Q: What does r²SCAN+U give for VInF6 [#148]?
A: The local magnetic moment on V is 1.55 Bohr magnetons.

Task: estimate the r2SCAN result for CuNi14Mg [#38].
Answer: local magnetic moment on Mg -0.03 Bohr magnetons

Task: estimate the r2SCAN result for LaY9Si8 [P21].
Answer: local magnetic moment on La 0.14 Bohr magnetons

Q: What does r2SCAN give for AgPt8Rh2 [#12]?
A: The local magnetic moment on Rh is 0.96 Bohr magnetons.

Q: What does r²SCAN+U+rVV10 give for CrHI4 [C2/c]?
A: The local magnetic moment on Cr is 3.17 Bohr magnetons.

Q: What does r2SCAN give for SrZn2F7 [Cmmm]?
A: The local magnetic moment on Zn is 0.15 Bohr magnetons.

Task: estimate the r2SCAN result for Al6AuGd2Si4 [#166].
Answer: local magnetic moment on Gd 7.08 Bohr magnetons

Q: What does r2SCAN give for AuPd8Fe2 [#71]?
A: The local magnetic moment on Fe is 3.56 Bohr magnetons and the local magnetic moment on Au is 0.05 Bohr magnetons.

Task: estimate the r²SCAN+U result for Ba4NiRe2O12 [R-3m].
Answer: local magnetic moment on Ni 1.73 Bohr magnetons

Q: What does r2SCAN give for Pt2Ni13 [#2]?
A: The local magnetic moment on Pt is 0.36 Bohr magnetons.

Task: estimate the r2SCAN result for CdCu3K4F12 [#229].
Answer: local magnetic moment on Cu 0.77 Bohr magnetons

Task: estimate the r2SCAN result for Ir2NiW [#139].
Answer: local magnetic moment on Ni 0.18 Bohr magnetons and local magnetic moment on Ir 0.05 Bohr magnetons

Q: What does r²SCAN+rVV10 give for CuMnSn2Te5 [Cmc21]?
A: The local magnetic moment on Cu is -0.06 Bohr magnetons and the local magnetic moment on Mn is 3.84 Bohr magnetons.

Task: estimate the r²SCAN+U result for TiCrF6 [#12].
Answer: local magnetic moment on Cr 2.44 Bohr magnetons and local magnetic moment on Ti 0.71 Bohr magnetons

Q: What does r²SCAN+U give for VAl3Ac4O12 [#229]?
A: The local magnetic moment on V is 1.51 Bohr magnetons.

Q: What does r2SCAN give for Pb3FeLa5 [#193]?
A: The local magnetic moment on Fe is 2.50 Bohr magnetons and the local magnetic moment on Pb is 0.09 Bohr magnetons.

Task: estimate the r2SCAN result for BaCa3Mg [Pm-3m].
Answer: local magnetic moment on Ba 0.03 Bohr magnetons and local magnetic moment on Mg 0.09 Bohr magnetons

Q: What does r²SCAN+rVV10 give for PdS2O6F2 [#147]?
A: The local magnetic moment on Pd is 1.41 Bohr magnetons and the local magnetic moment on O is 0.05 Bohr magnetons.

Task: estimate the r2SCAN result for Ca2LaCo4Ga2 [C2/m].
Answer: local magnetic moment on Ca -0.08 Bohr magnetons and local magnetic moment on La -0.12 Bohr magnetons

Task: estimate the r²SCAN+U result for Fe4NiZnO8 [#160].
Answer: local magnetic moment on Zn 0.03 Bohr magnetons and local magnetic moment on Ni 1.67 Bohr magnetons

Task: estimate the r2SCAN result for ZrScS [#129].
Answer: local magnetic moment on Zr 0.16 Bohr magnetons

Task: estimate the r²SCAN+U result for LiZnVF6 [P321].
Answer: local magnetic moment on V 1.53 Bohr magnetons

Task: estimate the r²SCAN+U+rVV10 result for KMn2Cl6 [C2/m].
Answer: local magnetic moment on Mn 4.17 Bohr magnetons

Task: estimate the r2SCAN result for Zr5NbMn6 [Immm].
Answer: local magnetic moment on Nb -1.04 Bohr magnetons

Task: estimate the r²SCAN+U result for CsInNpBr6 [P312].
Answer: local magnetic moment on Np 3.02 Bohr magnetons and local magnetic moment on Br -0.03 Bohr magnetons

Q: What does r2SCAN give for AlAuZr [#62]?
A: The local magnetic moment on Zr is 0.29 Bohr magnetons and the local magnetic moment on Au is 0.05 Bohr magnetons.

Task: estimate the r2SCAN result for PuCrCsO6 [#74].
Answer: local magnetic moment on Cr 1.59 Bohr magnetons and local magnetic moment on Pu 1.40 Bohr magnetons

Q: What does r²SCAN+rVV10 give for Cs2CrSe3 [Cmcm]?
A: The local magnetic moment on Cr is 2.35 Bohr magnetons.

Q: What does r²SCAN+rVV10 give for MnBa4P4 [#137]?
A: The local magnetic moment on Mn is 3.13 Bohr magnetons and the local magnetic moment on P is -0.10 Bohr magnetons.

Q: What does r2SCAN give for Fe12GaSi3 [R-3m]?
A: The local magnetic moment on Ga is -0.09 Bohr magnetons.

Task: estimate the r²SCAN+U result for LiTlPuCl6 [P-31c].
Answer: local magnetic moment on Pu 3.87 Bohr magnetons

Q: What does r2SCAN give for AuMn2Se4 [#227]?
A: The local magnetic moment on Au is -0.13 Bohr magnetons, the local magnetic moment on Mn is 3.78 Bohr magnetons and the local magnetic moment on Se is -0.16 Bohr magnetons.